Calculated properties

Formula; Symmetry; System; Method; Remark; Result; experimental value
Ni2AuSn; Cmcm; -; GGA-PBEsol; -; maximum first-shell bond length around tin 3.046 Å; -
ordered GeS₀.₅Se₀.₅; P1, #1; -; r²SCAN+rVV10; -; "crystal density 4.730 g/cm^3; mean nearest-neighbour (NN) spacing 2.457 Å; cell parameter a 4.489 Å; lattice constant b 7.415 Å; lattice parameter c 10.81 Å"; -
Fe₇Co; Im3̄m, #229; -2% uniaxial deformation along [110]; GGA-PBE; -; volume per atom 11.4 A^3/atom; -
ordered W₀.₂₅Mo₀.₇₅S₂; Pmm2, #25; (010) in-plane biaxial strain of +3%; GW (G₀W₀@PBE); -; calculated smallest valence-to-conduction band gap at the same k-point 1.646 eV; -
Ti₂Pt₃Se₁₀; P3̄m1, #164; (112̄0) in-plane biaxial strain of -1%; PBE+D3(BJ); -; "strain energy 1.547 meV per atom; half-trace of the in-plane stress tensor (compression negative) -1.159 GPa"; -
Cu₂GaScO₄; P3̄m1, #164; same cell size and shape as Cu₂GaAlO₄; PBEsol0; -; calculated smallest valence-to-conduction band gap at the same k-point 4.002 eV; -
AgAl₇; Pmmm, #47; same cell size and shape as CuAl₇; GGA-PBEsol; -; density of electronic states g(E) within roughly 0.2 eV on either side of the Fermi level 0.402 states/eV per atom; -
MnFe₂CoNi₈; Pmm2, #25; -1.2% uniaxial deformation along [010]; GGA-PBE; -; volume per atom 11.2 A^3/atom; -
Li₃Co₂AgO₆; C2/m, #12; -; GGA-PBEsol; -; largest local magnetic moment (spin contribution) 0.124 Bohr magnetons; -
Sb2O3; Fdd2; -; r²SCAN; -; "crystal density 4.370 g/cm^3; mean nearest-neighbour (NN) spacing 1.958 Å; cell parameter a 9.171 Å; lattice constant b 19.99 Å; lattice parameter c 4.834 Å; average nearest-neighbor distance at the 4-coordinate Sb site 2.333 Å"; Sb2O3 (valentinite, Pccn): density = 5.76 g/cm³ (printed as specific gravity)
CoC; Pnma, #62; same cell size and shape as CoB; r²SCAN; -; "mean nearest-neighbour (NN) spacing 1.809 Å; average nearest-neighbor distance at the 9-coordinate C site 2.060 Å"; -
PbSnI₆; -; two-dimensional structure, +1.2% in-plane biaxial strain; HSE06+D3(BJ); -; calculated smallest valence-to-conduction band gap at the same k-point 1.799 eV; -
InAlO3; P63/mmc; -0.5% uniaxial strain along [0001]; GGA-PBEsol; -; ε_s 10.3; -
ZnTiO₂Cl₂; Pmm2, #25; -; PBE+D3(BJ); without LO-TO splitting; maximum zone-center phonon frequency (no LO-TO splitting) 535 cm⁻¹; -
RuCoCuAl; F-43m; -; GGA-PBE; -; "density of electronic states g(E) within roughly 0.2 eV on either side of the Fermi level 1.193 states/eV per atom; average band velocity magnitude at E_F 2.621 10⁵ m/s; degree of spin polarisation around E_F -48.85 %; largest local magnetic moment (spin contribution) 1.113 Bohr magnetons"; -
YScTa₂O₈; P2, #3; (001) biaxial strain, ε_∥ = +1.5%, ε_⊥ = 0; LDA; -; conduction-band effective mass 1.84 mₑ; -
ordered Sn₀.₇₅Si₀.₂₅C; P4̄3m, #215; (001) in-plane biaxial strain of +0.5%; GGA-PBEsol; doubtful: the k-points may have missed a band edge, or a crossing of bands; conduction-band effective mass 0.48 mₑ; -
Ti₃Ta₃C₄Si₂; P3m1, #156; -; r²SCAN; -; volume per atom 12.4 A^3/atom; -
Sc₂AlN₃; Immm, #71; -; GGA-PBE; -; volume per atom 10.6 A^3/atom; -
MgCo₂O₄; Pmmn, #59; (100) in-plane biaxial strain of -3.6%; r²SCAN; -; conduction-band effective mass 1.22 mₑ; -
SiTa; I4̄m2, #119; -; WC; -; "density of electronic states g(E) within roughly 0.2 eV on either side of the Fermi level 0.528 states/eV per atom; average band velocity magnitude at E_F 6.319 10⁵ m/s"; -
α-Hf; -; -; r²SCAN; -; compression modulus 114 GPa; bulk modulus = 109 GPa (hcp, polycrystal, 298 K)
FeO; P42/mmc; -; GGA-PBE; not the ground state; ΔH_f -0.91 eV/atom; FeO (wüstite, Fm-3m): formation enthalpy = -272 kJ/mol (298.15 K, actual composition about Fe0.95O)
orthorhombic ZnGeN2; Pna21; +3% biaxial strain in the (001) plane; GGA-PBEsol; -; calculated smallest valence-to-conduction band gap at the same k-point 1.577 eV; unstrained ZnGeN2 (Pna21): band gap = 3.3 eV (approximate value)
CdZn₂O₃; Immm, #71; -; PET-OMat-S (machine-learned potential); -; volume per atom 11.4 A^3/atom; -
SrV₄O₁₁; R3̄m, #166; -; PBE+U; -; magnetic moment 0.00 μB per atom; -
BiGe₂SbTe₅; P3m1, #156; -; rVV10; -; directional harmonic mean hole mass ⟨1/m_h*⟩⁻¹ 0.084 mₑ; -
Mg₂₃Eu₆Si; Fm3̄m, #225; -; PBE+U; -; cell parameter a 14.83 Å; -
ScInO₃; R32, #155; at p = 2 GPa; MACE-MPA-0 (machine-learned potential); -; volume per atom 12.5 A^3/atom; -
ordered Hg₀.₅Zn₀.₅S; P3m1, #156; +1.6% axial strain along [0001] at fixed cross-section; PET-MAD-S 1.6 (machine-learned potential); -; softest optical mode frequency at q = 0 (negative if unstable) 39.53 cm⁻¹; -
TiTaAlC; P3̄m1, #164; P3̄m1 ordering, 17% unlike pairs; r²SCAN; -; ΔH_f -0.75 eV/atom; -
ordered InSb₀.₅As₀.₅; P4̄m2, #115; P4̄m2 ordering, 67% unlike pairs; PBE0; doubtful: it includes the strain energy of another functional's geometry; relative energy taking the P4̄m2 atomic ordering with 33% unlike-species pairs as zero 3.324 meV per atom; -